With a learned potential, which relaxed it where DFT didn't, we obtain for TiBC (Cmcm, no. 63) a MLIP-optimized volume of 8.97 Å^3/atom, an energy of formation from structural optimisation using only a machine-learning force field of -0.543 eV per atom and an energy above hull after MLIP-only relaxation of 285 meV/atom.

With the learned potential PET-MAD, at its own relaxed structure and not DFT's, we obtain for Rb4PdIBr (Pmc21, no. 26) a MLIP-optimized volume of 45.72 Å^3/atom, an energy of formation from structural optimisation using only a machine-learning force field of -1.001 eV per atom and an energy above hull after MLIP-only relaxation of 70 meV/atom.

With the learned potential PET-MAD, at its own relaxed structure and not DFT's, we obtain for Y2SbS3I3 (P21/m, no. 11) a MLIP-optimized volume of 36.25 Å^3/atom, an energy of formation from structural optimisation using only a machine-learning force field of -1.493 eV per atom and an energy above hull after MLIP-only relaxation of 30 meV/atom.

With the learned potential PET-MAD, at its own relaxed structure and not DFT's, we obtain for Ag3Ti2F14 (C2/m, no. 12) a MLIP-optimized volume of 18.06 Å^3/atom, an energy of formation from structural optimisation using only a machine-learning force field of -2.493 eV per atom and an energy above hull after MLIP-only relaxation of 34 meV/atom.

With a learned potential, which relaxed it where DFT didn't, we obtain for LiLaNI (P4/nmm, no. 129) a MLIP-optimized volume of 24.36 Å^3/atom, an energy of formation from structural optimisation using only a machine-learning force field of -1.180 eV per atom and an energy above hull after MLIP-only relaxation of 254 meV/atom.

With a learned potential, which relaxed it where DFT didn't, we obtain for ZnMn2N2 (I4/mmm, no. 139) a MLIP-optimized volume of 16.52 Å^3/atom, an energy of formation from structural optimisation using only a machine-learning force field of -0.096 eV per atom and an energy above hull after MLIP-only relaxation of 187 meV/atom.

Calculations on MnVO4 (P-1, no. 2) with a learned potential, which relaxed it where DFT didn't yield a MLIP-optimized volume of 10.10 Å^3/atom, an energy of formation from structural optimisation using only a machine-learning force field of -2.214 eV per atom and an energy above hull after MLIP-only relaxation of 19 meV/atom.

With the learned potential PET-MAD, at its own relaxed structure and not DFT's, we obtain for CsAg2F7 (Cmc21, no. 36) a MLIP-optimized volume of 16.39 Å^3/atom, an energy of formation from structural optimisation using only a machine-learning force field of -1.539 eV per atom and an energy above hull after MLIP-only relaxation of 87 meV/atom.

With the learned potential PET-MAD, at its own relaxed structure and not DFT's, we obtain for LiBeN (P21/c, no. 14) a MLIP-optimized volume of 8.42 Å^3/atom, an energy of formation from structural optimisation using only a machine-learning force field of -1.003 eV per atom and an energy above hull after MLIP-only relaxation of -96 meV/atom.

With a learned potential, which relaxed it where DFT didn't, we obtain for ZrOsH6 (R-3m) a MLIP-optimized volume of 7.14 Å^3/atom, an energy of formation from structural optimisation using only a machine-learning force field of -0.052 eV per atom and an energy above hull after MLIP-only relaxation of 180 meV/atom.

With a learned potential, which relaxed it where DFT didn't, we obtain for LiMnC3N3 (R-3) a MLIP-optimized volume of 13.27 Å^3/atom, an energy of formation from structural optimisation using only a machine-learning force field of -0.118 eV per atom and an energy above hull after MLIP-only relaxation of 227 meV/atom.

Calculations on MnAuF6 (P-1, no. 2) with a learned potential, which relaxed it where DFT didn't yield a MLIP-optimized volume of 13.31 Å^3/atom, an energy of formation from structural optimisation using only a machine-learning force field of -1.813 eV per atom and an energy above hull after MLIP-only relaxation of 21 meV/atom.